Calculations on ZnCd₃S₃Se (Pm) with PBEsol+D3(BJ) (remark: doubtful: it includes the strain energy of another functional's geometry) yield a heat of formation of -0.65 eV per atom. With DFT-LDA, we obtain for ScSbSe₂Te (R3m) a heat of formation of -0.85 eV per atom. Calculations on Al₂CoRu (P4/mmm) with GGA-PBEsol (remark: doubtful: it includes the strain energy of another functional's geometry) yield a heat of formation of -0.60 eV per atom. With r²SCAN, we obtain for Zr₂PbCaO₆ (Pmm2) a heat of formation of -3.14 eV per atom. With r²SCAN, we obtain for La2TiVO6 (P4/mmm) (remark: doubtful: it includes the strain energy of another functional's geometry) a heat of formation of -3.42 eV per atom. With GGA-PBE, we obtain for orthorhombic CrVO4 (Cmcm) a heat of formation of -2.20 eV per atom. Calculations on In₉Co₂K (P6/mmm) with GGA-PBEsol yield a heat of formation of -0.12 eV per atom. With PET-OMAD-S (machine-learned potential), we obtain for AlGaBN₃ (P3m1) a heat of formation of -0.84 eV per atom. Calculations on WNbCN (Pm) with PET-OMat-S (machine-learned potential) yield a heat of formation of -0.33 eV per atom. With rVV10, we obtain for RuCoNiSi6 (I4mm) (remark: doubtful: it includes the strain energy of another functional's geometry) a heat of formation of -0.24 eV per atom. Calculations on Hg₂SSe (P3m1) with DFT-LDA yield a heat of formation of -0.21 eV per atom. With PBE+D3(BJ), we obtain for ReSTe (R3m) a heat of formation of -0.09 eV per atom. Calculations on Ta₂SrLi₂S₇ (I4/mmm) with GGA-PBE yield a heat of formation of -1.14 eV per atom. With revPBE, we obtain for ScInN2 (Pmm2) (remark: doubtful: it includes the strain energy of another functional's geometry) a heat of formation of -0.60 eV per atom. With DFT-LDA, we obtain for Ge₂Al₂O₅ (P-3m1) (remark: doubtful: it includes the strain energy of another functional's geometry) a heat of formation of -1.97 eV per atom. With r2SCAN+D3(BJ), we obtain for BiAuH₄ (Cmmm) (remark: doubtful: it includes the strain energy of another functional's geometry) a heat of formation of 0.48 eV per atom.